Simulation summary

compound, space group, case, functional, remark, result
orthorhombic beryllium silicon nitride, Pna2₁, -, DD-RSH-CAM, -, calculated E_g (DD-RSH-CAM) 7.50 eV
Fe3Ir5, Cmmm, (221) surface, "PET-MAD, on structures that it relaxed and DFT didn't", "on (221), next to Fe", activation energy for H₂* dissociation (ML potential energies and geometries) 0.03 eV; MLIP transition-state energy for H₂ dissociation on MLIP-relaxed structures -0.62 eV
FeCoSi, Pnma, -, r²SCAN, -, elongation of the equilibrium crystal shape 1.021; flatness of the equilibrium crystal habit 1.08; relative area of the most exposed facet family in the Wulff construction 19 %; average surface energy of the equilibrium crystal shape 1.86 J m-2; formation energy ΔE_f for a 5 nm crystallite -0.099 eV atom⁻¹; sphericity Ψ of the equilibrium particle shape 0.96
Y₂Zn₃Ge, Pmc2₁, -, r²SCAN, -, formation energy -0.61 eV atom⁻¹
Mg₄Mn₅Te₃O₁₈, P-1, -, r2SCAN+U, -, calculated minimum vertical gap between the valence and conduction bands 1.89 eV
V₇Ga, I4/mmm, -, r²SCAN, 31% if the elements aren't told apart, relative area of the most exposed facet family in the Wulff construction 19 %
(1110)-oriented ordered Mg₀.₂Hg₀.₈Te surface, I-4m2, -, r²SCAN, "on (1 1 10), C next to Mg, H to Te", activation barrier E_a for CH₄(ads) dissociation calculated with the r2SCAN functional 2.25 eV; activation barrier E_a for dissociative adsorption of CH₄(g) calculated with the r2SCAN functional 2.103 eV; final-state energy for CH₄ dissociation onto adjacent sites (r2SCAN) 1.97 eV; E_TS for CH₄ dissociation in r2SCAN 2.10 eV
Ga3SiCN3, Pmn21, -, r²SCAN, -, average volume per atom 11.1 Å³/atom
(10-10)-oriented Lu₈Y₇MoO₂₄ surface, P-3m1, -, r²SCAN, may be polar, surface energy 1.22 J m-2
Hg4In5Se, R-3m, (112) surface, r2SCAN+rVV10, -, surface energy 0.51 J m-2
(114)-oriented Cs₅P₂I surface, I4/mcm, -, r2SCAN+rVV10, perhaps lowered by a distortion, surface energy 0.26 J m-2
Mg₂ZrO₄, Imma, -, r²SCAN, -, r2SCAN electronic dielectric constant 3.44
CuZn₂GaTe₄, I-42m, -, HSE06 with spin-orbit coupling, -, overall single-axis fraction of the VBM spin texture (HSE06) 51 %; conduction-band-edge spin splitting calculated with HSE06 0.000 meV; CBM k-linear spin-splitting strength (HSE06+SOC) 0.28 eV Å; proportion of Rashba-type spin texture at the CB edge calculated with HSE06 52 %; HSE06 single-axis weight of the spin polarisation at the bottom of the conduction band 100 %; HSE06-calculated overall uniaxial share of spin polarisation at the conduction band edge 50 %
RbAuI₃, C2/m, -, r2SCAN+rVV10, -, modulus of rigidity (G) 5 GPa; Young's modulus E 14 GPa
Cu₂ZnSnTe₂Se₂, P1, -, r2SCAN+rVV10, -, volumetric mass density 5.93 g/cm3; E_hull (compound itself excluded from the hull) 33 meV per atom; E_coh 3.32 eV atom⁻¹
SrSbSe3, P212121, -, r2SCAN+rVV10, -, formation energy -1.13 eV atom⁻¹